formula & space group & case & method & remark & result \\
\hline
otherwise hydrogen-saturated 2×1 silicon (001) surface & - & band of the antisymmetric Sn-H stretch of SnH3 bonded to Ge (2 modes per cell) at the reacting site after the step SnH4(g) → SnH3* + H* (at the two atoms of one dimer (bare Ge and bare Ge)), 2.4 nm² cell & GGA-PBEsol & not checked against measurements; the product may have lower forms & integrated IR absorption intensity per cell, polarised along the surface normal 25 km/mol \\
bare (100) face of TiN & - & C atom (bonded to 3 H and O) of intact adsorbed MeOH, coverage 0.86 per nm² & r²SCAN ΔSCF on r²SCAN+rVV10 geometries & its lab check passed, but had no case like this & E$_B$(C 1s) (E$_F$ = 0, calibrated to one experimental line) 287.91 eV \\
wz-AlN:B,Gd with 12.5% B and 12.5% Gd as percentages of all cation sites & - & stress-free, one quasi-random Al36B6Gd6N48 cell & r²SCAN+rVV10 & this method missed its lab check & thickness-extensional coupling factor squared, k_t² 7.9 % \\
single Cu adatom on Cu(110) with the in-plane lattice compressed by 3% in both directions & - & - & GGA-PBEsol & the same calculation in r2SCAN+rVV10 missed its lab check on metal adatoms & E$_{ads}$ (vs. isolated atom, negative = bound) -3.664 eV \\
C$_2$H$_2$ adsorbed on the Ru(0001) surface & - & - & detailed balance with unit sticking on rev-vdW-DF2 & this method missed its lab check on binding energies & log10(k$_{des}$/s⁻¹) at 200 °C -17.1; log10(k$_{des}$/s⁻¹) at 300 °C -11.2; log10(k$_{des}$/s⁻¹) at 400 °C -7.1 \\
gaseous SnMe(vinyl) & - & name: methyl(vinyl)tin & ωB97X-D3(BJ) & - & Hirshfeld charge of the tin atom 0.35 e; Hirshfeld (stockholder) charge of the coordinated methyl group -0.17 e; vinyl group Hirshfeld charge -0.18 e \\
PH$_3$ adsorbed at the bare ($\bar{1}$11) face of monoclinic HfO$_2$ & - & coverage 0.76 per nm², intact & ωB97M-V//r²SCAN+rVV10 & not checked against measurements & adsorption energy (negative if bound) -0.76 eV \\
Cl substitutional at the Se site of freestanding single-layer InSe & - & - & rev-vdW-DF2 & depends on the cell's size; such values missed their lab check & (0/-) level relative to the valence band maximum 1.75 eV; (0/-) level's depth below the conduction band minimum -0.28 eV; ε(0/-1) − E$_{vac}$ -4.41 eV \\
isolated H⁰–Sc⁰ atom pair & - & lowest electronic state found, relative to the separate atoms & scalar-relativistic Hartree-Fock & not checked against measurements & pair potential V(r) at r = 0.05 Å 4311.4 eV; pair potential V(r) at r = 0.07 Å 2756.5 eV; pair potential V(r) at r = 0.1 Å 1648.5 eV; pair potential V(r) at r = 0.125 Å 1169.5 eV; pair potential V(r) at r = 0.15 Å 874.7 eV; pair potential V(r) at r = 0.2 Å 542.8 eV \\
atomic Rh adsorbed on Si-terminated MnP-type RhSi(011) (axes b < a < c) & - & - & rev-vdW-DF2 & - & net atoms-in-molecules (AIM) charge of the adsorbate -0.63 e; work-function difference between the surface with and without the adsorbate, one adsorbate per 1.58 nm² -0.10 eV; highest harmonic vibrational frequency of the adsorbate 190 cm⁻¹ \\
TaCoB$_2$ & Pnma & r2SCAN structure, axes b < a < c & PBEsol + Boltzmann transport with a constant mean free path & the same calculation in r2SCAN missed its lab check & 295 K Hall concentration (unsigned, from the mean Hall coefficient) 2.06 ×10²² cm⁻³; 295 K Hall mobility per nm of MFP 1.12 cm² V⁻¹ s⁻¹ \\
gaseous Ti(NEt2)⁻ & - & triplet, anion of: (diethylamido)titanium & PBE0-D3(BJ)//ωB97X-D3(BJ) & the singlet is spin-contaminated, so the true gap is probably about twice this & singlet–triplet splitting ΔE$_{ST}$ (singlet minus triplet, no ZPE) 0.46 eV \\
SiHBr adsorbed on Mo/Si-terminated tetragonal MoSi2(110) & - & - & optB88-vdW//rev-vdW-DF2 & the same calculation in rev-vdW-DF2 missed its lab check; some starts fell apart, so it may be short-lived & formation energy relative to SiH$_4$(g), HBr(g) and H$_2$(g) -1.83 eV \\
single Sc atom on unsupported 1H-phase TaS$_2$ monolayer with one Ta atom removed & - & - & r²SCAN+rVV10 on rev-vdW-DF2 geometries & this method missed its lab check; noisy, as this method makes the sheet falsely magnetic & binding energy at the global-minimum site with respect to the free atom, positive if bound 10.59 eV; energy change from an adatom on the pristine sheet to the most stable site -4.32 eV \\
amorphous SiO2 with 4.1 OH per nm² & - & full inhibitor layer of imidazole (bound by imidazole → imidazole*), 1.45 nm² cell, 4.8 molecules per nm² & r²SCAN+rVV10 & this method missed its lab check on layers' densities and losses; one patch of a glass that a learned potential made; the slab has a lower form; this layer may not form & layer-averaged reaction energy per molecule -0.99 eV; reaction energy for re-adsorption of the most weakly bound molecule -0.83 eV \\
amorphous InGaZnO4 & - & Ga atom (bonded to 5 O; to 4 O without the defect; 3.90 Å from the defect) at interstitial H (charge -1; as H on metal; nearest metals Ga at 1.7 Å, Zn at 1.8 Å, Ga at 2.9 Å, Zn at 2.9 Å and Ga at 3.2 Å) & LAK on r²SCAN geometries & such values missed their lab check; a learned potential made the glass; usually not the lowest form at this charge & gallium-71 quadrupolar coupling C_Q 27.1 MHz \\